1. Ti₂MoGa [Fm3̄m, #225]: DFT-r2SCAN (remark: without LO-TO splitting) top zone-centre optical mode 260 cm-1
2. NaAgTe [Cmme, #67]: DFT-PBEsol theoretical density 4.709 g cm⁻³, average distance from each atom to its closest neighbor 2.802 angstrom, lattice parameter a 7.806 angstrom, lattice constant b 9.483 angstrom, average Te-site bond length (2 nearest neighbors) 2.628 angstrom
3. Ba₃Sc₂Cu₂O₅S₂ [I4/mmm, #139], -0.75% [001] uniaxial strain: MACE-MPA-0 (machine-learned potential) volume per atom 17.0 A^3/atom
4. BaCa₃Pb₈ [R32, #155]: DFT-PBEsol density of electronic states g(E) within roughly 0.4 eV on either side of the Fermi level 0.475 states/eV per atom
5. Ba₂ZrTiN₄ [P4mm, #99]: DFT-HSE06 heat of formation -1.38 eV per atom
6. TlGa3Al2Sb6 [P3m1]: HISS average electron effective mass 0.11 mₑ
7. Ba₃Ga₂WO₉ [P3̄m1, #164]: r2SCAN+D3(BJ) volume per atom 12.8 A^3/atom
8. ZrCrN [P4/nmm, #129]: DFT-r2SCAN density of electronic states g(E) within roughly 0.2 eV on either side of the Fermi level 0.536 states/eV per atom
9. MoIrGe [Imma]: r2SCAN+SOC density of electronic states g(E) within roughly 0.2 eV on either side of the Fermi level 0.533 states/eV per atom
10. AuBiS2 [R-3m], +0.75% biaxial strain in the (0001) plane: GW (G₀W₀@HSE06) calculated band gap 1.31 eV
11. YNbO₄ [Cmcm, #63]: vdW-DF-C09 average electron effective mass 0.90 mₑ
12. CoAsO₄ [C2/m, #12], (100) biaxial strain, ε = -1.2%: rVV10 volume per atom 10.5 A^3/atom